sX-LDA predicts that ScPtAg2 (P4/mmm) (at 10 GPa) has a near-Fermi-level density of states (DOS, window half-width ≈ 0.2 eV) of 0.510 states/eV per atom and a mean magnitude of the group velocity on the Fermi surface of 5.860 10⁵ m/s.
BEEF-vdW predicts that Ca3PbO5 (P-43m) has a hole eff. mass (directional harmonic avg.) of 1.880 mₑ.